Simulation summary

PBEsol run on ScAg2ZnF7 (Imm2), Zn-site Cd, 1-in-4 replacement finished: length of lattice vector a = 7.498 Å, unit cell dimension b = 10.76 Å, c lattice constant = 7.766 Å, avg. dopant–NN distance (6 neighbors) = 2.199 Å, lattice volume change on a per-atom basis = 2.104 %
r2SCAN run on Ag3SiTe4 (I-42m), Te-site Se, 1-in-16 replacement finished: length of lattice vector a = 6.225 Å, c lattice constant = 12.45 Å, avg. dopant–NN distance (4 neighbors) = 2.568 Å, lattice volume change on a per-atom basis = -1.196 %
r²SCAN+D3(BJ) run on W2TiMoS8 (P3m1), Sb substituting for Mo, 1 in 4 finished: length of lattice vector a = 3.240 Å, c lattice constant = 24.46 Å, avg. dopant–NN distance (6 neighbors) = 2.517 Å, lattice volume change on a per-atom basis = 1.941 %
r2SCAN run on SnO2 (stannic oxide) (Fd-3m) finished: length of lattice vector a = 8.944 Å, ρ_calc = 5.596 g/cm^3, nearest-neighbor distance averaged over all atoms = 2.100 Å, minimum nearest-neighbour distance = 2.100 Å [measured: SnO2 (tetragonal, P42/mnm): density = 6950 kg/m³ (293 K)]
r2SCAN run on SnSb3 (Pmm2) (remark: doubtful: the cell may not be fully relaxed) finished: length of lattice vector a = 4.313 Å, unit cell dimension b = 6.179 Å, c lattice constant = 4.441 Å
PBEsol run on Mn2FeC6N6 (P-31m) finished: length of lattice vector a = 5.859 Å, c lattice constant = 6.460 Å
r2SCAN run on AgGa2Al5 (C2/m) finished: length of lattice vector a = 7.994 Å, unit cell dimension b = 8.111 Å, c lattice constant = 5.673 Å
HSE06 run on HfTiNi2Ge2 (Cm) finished: length of lattice vector a = 4.033 Å, c lattice constant = 19.80 Å, ρ_calc = 8.734 g/cm^3, nearest-neighbor distance averaged over all atoms = 2.425 Å, average bond length from Ge to its 4 closest atoms = 2.472 Å
r2SCAN run on CdHg2STe2 (C2) finished: length of lattice vector a = 7.669 Å, unit cell dimension b = 4.757 Å, c lattice constant = 10.23 Å
r2SCAN run on Ti3Ga (Pm-3m) finished: length of lattice vector a = 4.007 Å, ρ_calc = 5.507 g/cm^3, nearest-neighbor distance averaged over all atoms = 2.833 Å, minimum nearest-neighbour distance = 2.833 Å
r2SCAN run on Sc3InO (R-3m) finished: length of lattice vector a = 6.269 Å, c lattice constant = 7.683 Å
r2SCAN run on Cu2SnTe3 (Cm), Si substituting for Cu, 1 in 10 finished: length of lattice vector a = 7.671 Å, unit cell dimension b = 13.14 Å, c lattice constant = 4.324 Å, avg. dopant–NN distance (4 neighbors) = 2.573 Å, lattice volume change on a per-atom basis = 1.868 %